Calculated properties

Task: estimate the r2SCAN+rVV10//rev-vdW-DF2 result for the reaction CHCHCHCO* + O* → CCHCHCO* + OH* on Ru(0001) (remark: not checked against measurements).
Answer: ΔE of reaction with adsorbates at infinite separation 0.40 eV

Task: estimate the r2SCAN+rVV10//rev-vdW-DF2 result for the reaction CH3NH2* → CH2NH2* + H* on Mo(110) (remark: not checked against measurements).
Answer: ΔE of reaction with adsorbates at infinite separation -0.66 eV